First-principles data

wurtzite InN (space group P63mc) was studied in r2SCAN + 3- and 4-phonon and isotope scattering (remark: not checked against measurements), where its ⟨τ_ph⁻¹⟩ (0.5 THz, 300 K) equals 1.6 ns⁻¹, its ⟨τ_ph⁻¹⟩ (1 THz, 300 K) equals 2.9 ns⁻¹, its ⟨τ_ph⁻¹⟩ (1.5 THz, 300 K) equals 5.3 ns⁻¹, its ⟨τ_ph⁻¹⟩ (2 THz, 300 K) equals 11 ns⁻¹, its ⟨τ_ph⁻¹⟩ (3 THz, 300 K) equals 38 ns⁻¹ and its ⟨τ_ph⁻¹⟩ (4 THz, 300 K) equals 25 ns⁻¹.
Within r2SCAN on HSE06 geometries, interstitial Pt in diamond cubic Si (space group Fd-3m) (charge +1, spin 1/2, about C2h symmetry, nucleus: Pt with 6 Si at 2.38 to 2.43 Å, part of the defect, 2.38 Å from the atom with the most spin) (remark: transition-metal guests' couplings missed their lab check; probably depends on the cell's size; much of the isotropic part may be the PAW potential's error; the orbital term is left out, and may be large; in a test radical the isotropic part was over 25% off the all-electron value) is found to have an A_iso(¹⁹⁵Pt) of -168 MHz.
GdScO3 perovskite ((001) film at +3% biaxial strain, space group Cc, pseudocubic axes a ≤ b) was studied in r2SCAN+rVV10 (remark: this method missed its lab check; r2SCAN+rVV10 missed a lab check of how strain shifts anatase's soft mode), where its frequency of the a-polarised soft phonon equals 282 1/cm, its wavenumber of the soft transverse optical phonon polarised along b equals 282 1/cm, its c-axis soft-mode frequency equals 187 1/cm, its soft-mode fraction of the ionic dielectric constant along a equals 0.23, its soft-mode fraction of the ionic dielectric constant along b equals 0.24 and its Δε_soft/ε_ion along c equals 0.17.
Within r2SCAN meta-GGA, silica (SiO2) (space group P3_121) (α-quartz structure, in tension along [0001], other stresses relaxed) (remark: this method missed its lab check; in r2SCAN an instability sets in before the peak; the crystal gives way abruptly) is found to have an ideal tensile strength σ_ideal at the first Cauchy stress maximum of 82.6 GPa.
A surface O atom (bonded to 3 Al, and to Zn of the adsorbate; 2.7 Å below the adsorbate-free surface's top heavy atom; one of 2 alike) beside reacted ZnEt2 (split into C2H5Zn (on O) and C2H5 (on Al)) on amorphous Al2O3 with 7.2 OH per nm² (coverage 0.45 per nm²) was studied in HSE06 ΔSCF on r2SCAN+rVV10 geometries (remark: its lab check passed, but had no case like this; one small patch, and a learned potential made the glass; the surface is metastable, as it has a lower form; other products may be lower), where its O 1s binding energy (referenced to the vacuum level of the adsorbate-free surface, calibrated to one measured line) equals 535.92 eV and its E_B(O 1s) − E_B(substrate O 1s) equals -0.08 eV.
the first transition state in the aqueous cleavage of the Si-N bond of SiF3-N(SiH3)2 (a cluster model of silicon nitride) by acid hydrolysis with H3O⁺ (3 further explicit waters, etchant at 1 mol/L, associative path; at this point: Si-O forms) was studied in ωB97M-V/SMD//B3LYP-D4, where its Wiberg bond order (WBO) of the silicon–nitrogen bond to the leaving group equals 0.82, its IAO charge on the central Si atom equals 2.03 e, its IAO charge q(N) of the leaving atom equals -1.35 e and its Si-O Wiberg bond order (forming bond) equals 0.13.
the •Ge≡Ge3 defect near the GeO2/Ge(001) interface (0.9 Å into the Ge from interface 1, total charge +1, reaction: Ge-H + H on an anion → bare Ge + H2) was studied in r2SCAN + harmonic transition-state theory (remark: one path at one site in one model; a lower spin state wasn't relaxed; only H's modes are counted; no tunnelling; not checked against measurements), where its forward H/D kinetic isotope effect at 125 °C equals 2.3 and its forward H/D kinetic isotope effect at 400 °C equals 1.5.
Within r2SCAN meta-GGA, interstitial H in amorphous In-Ga-Zn oxide (In:Ga:Zn = 2:1:3) (charge -1, with H bonded to Zn at 1.62 Å, In at 1.89 Å, and 2.24 Å from the nearest O) (remark: a learned potential made the glass; this method's wavenumbers just missed their lab check) is found to have a top harmonic frequency among the H vibrations of 1567 1/cm and a Q_B(H) of -0.41 e.
gaseous Ru(CO)4(NCMe) (name: (acetonitrile)tetracarbonylruthenium) was studied in ωB97M-V//ωB97X-D3(BJ), where its Ru 4d character of the excess-electron orbital in the fragmented anion equals 35 %, its C 2p character of the excess-electron orbital in the fragmented anion equals 30 %, its O 2p character of the excess-electron orbital in the fragmented anion equals 14 %, its C 2s character of the excess-electron orbital in the fragmented anion equals 11 %, its excess-electron orbital weight outside the occupied shells of the isolated atoms (dissociated anion) equals 7 % and its rms radius of the added electron's orbital after fragmentation of the anion equals 1.9 Å.
the reaction CH4* → CH3* + H* on Ni/Si-terminated NiSi(010) (axes b < a < c) was studied in harmonic transition-state theory on optB88-vdW//rev-vdW-DF2 (remark: the same calculation in rev-vdW-DF2 missed its lab check on barriers), where its lg(k_fwd/s⁻¹) at 200 °C equals -2.6, its lg(k_fwd/s⁻¹) at 300 °C equals -0.4, its lg(k_fwd/s⁻¹) at 400 °C equals 1.1, its log10 of the reverse rate constant in s⁻¹ at 300 °C, per site at unit coverages equals -2.6 and its reactive sticking coefficient at 300 °C (log10) equals -11.6.
Within CCSD(T)//ωB97X-D3(BJ), the gas-phase dissociative ionization e⁻ + ZnEt(SH) → Zn(SH) + C2H5⁺ + 2 e⁻ (remark: not checked against measurements) is found to have a minimum energy thermochemically required for the reaction at 0 K of 11.10 eV.
Within harmonic transition-state theory on optB88-vdW//rev-vdW-DF2, Al–CH3 bond cleavage in adsorbed Al(CH3) to give adsorbed fragments on Cu(111) (remark: the same calculation in rev-vdW-DF2 missed its lab check on barriers) is found to have a lg(k_fwd/s⁻¹) at 200 °C of -3.1, a lg(k_fwd/s⁻¹) at 300 °C of -0.4, a lg(k_fwd/s⁻¹) at 400 °C of 1.5 and a log10 of the reverse rate constant in s⁻¹ at 300 °C, per site at unit coverages of 11.1.
An O atom (bonded to 2 In and 2 Zn; to 1 In and 2 Zn without the defect; 2.63 Å from the defect) at an O vacancy holding two H (charge 0; as two H on metals; the missing O was bonded to 4 In; nearest metals In at 2.1 Å, In at 2.2 Å, In at 2.7 Å, In at 3.0 Å and In at 3.5 Å) in amorphous In-Zn oxide (In:Zn = 2:1) was studied in LAK on r2SCAN geometries (remark: such values missed their lab check; a learned potential made the glass; the structure isn't a minimum in HSE06), where its ¹⁷O quadrupole coupling C_Q (eQV_zz/h) equals -3.49 MHz.
the second transition state in the aqueous cleavage of the Si-H bond of SiH(SiH3)2-H (a cluster model of silicon) by F⁻ with NH4⁺ (3 further explicit waters, etchant at 1 mol/L, its parts already together, associative path; at this point: Si-H breaks and H transfer) was studied in B3LYP-D4/C-PCM, where its internuclear distance of the scissile Si–H bond to the leaving group equals 1.941 Å and its magnitude of the unstable-mode frequency equals 434 1/cm.
Within HSE06 hybrid DFT, an O vacancy (charge +1; the missing O was bonded to 1 In, 1 Ga and 2 Zn; nearest metals Ga at 1.9 Å, Zn at 2.0 Å, Zn at 2.4 Å, In at 2.6 Å and In at 3.4 Å) in amorphous oxide with a metal composition of In:Ga:Zn = 3:1:2 (remark: not checked against measurements; a learned potential made the glass) is found to have an energy with respect to the mean of the two adjacent charge states (positive means this state is never stable) of 0.71 eV.
Within r2SCAN-D4/SMD//B3LYP-D4, the aqueous cleavage of the Ga-O bond of Ga(OH)2(H2O)-OSn(OH)3 (a cluster model of an oxide of In, Ga, Zn or Sn, such as IGZO or ITO) by F⁻ (3 further explicit waters, etchant at 1 mol/L, a path on which the metal first binds the new group) (remark: this method missed its lab check; includes the metal's uptake of water; the metal may hold too few waters; forms with a further bridge, which can be much lower, were left out) is found to have a Gibbs free energy of the reactant complex relative to the separated reactants at 25 °C of -77.8 kJ/mol, a Gibbs free energy of the first transition state (Ga-F bond formation and H transfer) relative to the separated reactants at 25 °C of -64.1 kJ/mol, an intermediate free energy referenced to the free reactants (bond not yet broken, entering group other than water bonded to the metal, 25 °C) of -94.1 kJ/mol, a ΔG_TS2 relative to the free reactants (Ga-O breaking, T = 25 °C) of -70.3 kJ/mol and a ΔG of the product complex vs. separated reactants (25 °C) of -72.6 kJ/mol.
Ni on Sn's site in rutile SnO2 (space group P42/mnm) was studied in r2SCAN meta-GGA (remark: this charge state isn't settled), where its r_min(Ni–O), charge state q = +2 equals 1.83 Å, its nickel displacement from the lattice site in the +2 charge state equals 0.21 Å, its r_min(Ni–O), charge state q = -1 equals 1.93 Å and its nickel displacement from the lattice site in the -1 charge state equals 0.00 Å.
the gas-phase reaction Si(CH3)3(N(CH3)2) + Si(NH2)4 → Si(CH3)3(NHSi(NH2)3) + HN(CH3)2 (second reactant: a molecular model of an amino group; surface modeled: silicon nitride) was studied in PBE0-D3(BJ)//ωB97X-D3(BJ) (remark: not checked against measurements), where its enthalpy of reaction at 298 K equals -15.2 kJ/mol.
the Σ3 (331)/(5 5 11)[1-10] asymmetric tilt grain boundary in fcc Rh was studied in RPBE (remark: the same calculation in r2SCAN missed its lab check), where its interfacial energy of the grain boundary equals 0.596 J m-2.
A Ru antisite on the Al site in Ru2Al3 (space group I4/mmm) (the 2a Al site) was studied in RPBE, where its m_loc(Ru defect), sign relative to the total moment of the cell equals 1.27 μB.
Within r2SCAN+rVV10, P-doped wurtzite Al0.75Sc0.25N (8.33% anion substitution) (stress-free, one quasi-random Al36Sc12P4N44 cell, uniform polarization reversal through the layered hexagonal structure) is found to have a V/N_cation at the transition state of 22.62 Å3, a c/a ratio at the transition state of 1.282 and a computed E_g (at the transition state) of 1.47 eV.
A surface Mo atom (bonded to 10 Mo, and to Cl of the adsorbate; level with the adsorbate-free surface's top heavy atom; one of 4 alike) beside reacted BCl3 (split into BCl (on Mo) and 2 × Cl (on Mo)) on bare Mo(110) (coverage 0.89 per nm²) was studied in r2SCAN ΔSCF on r2SCAN+rVV10 geometries (remark: its lab check passed, but had no case like this; other products may be lower), where its Fermi-referenced Mo 3d5/2 XPS binding energy calibrated to a single measured peak equals 227.75 eV, its E_B(Mo 3d5/2) − E_B(substrate Mo 3d5/2) equals -0.14 eV, its Mo 3d5/2 initial-state shift vs. the substrate line equals 0.00 eV and its Mo 3d5/2 final-state shift vs. the substrate line equals -0.14 eV.
rutile TiO2 with 1 Al for Ti and 1 interstitial H in 8 formula units (lowest arrangement found, (110) film clamped to the lattice of SnO2, space group P1) was studied in r2SCAN+rVV10 (remark: not checked against measurements), where its O weight at the valence band maximum (VBM) equals 0.98, its titanium character of the conduction-band-edge states equals 0.95 and its oxygen character of the conduction-band-edge states equals 0.05.
CoCp2 adsorbed on hydroxylated wurtzite ZnO(10-10), with 3.0 terminal OH, 3.0 bridging OH and 3.0 H2O per nm² (coverage 0.75 per nm², intact) was studied in rev-vdW-DF2//r2SCAN+rVV10 (remark: not checked against measurements; the gap nearly closes, so it's sensitive to the cell and method), where its E_slab+ads − E_slab − E_ads,free equals -0.76 eV.